Simulation summary

[LDA] orthorhombic CdSnO3, (100) surface, 11.2 Å thick: electron affinity = 5.8 eV